First-principles data

Compound & Symmetry & Case & Functional & Result \\
\hline
BaSrSnGeN$_{4}$ & I$\bar{4}$ & - & PBEsol & volume per atom 16.2 Å³/atom \\
ordered Ga$_{0.5}$Al$_{0.5}$P & P2$_{1}$/m & (001) face, 19.3 Å thick film & HISS & CBM depth below vacuum 3.67 eV \\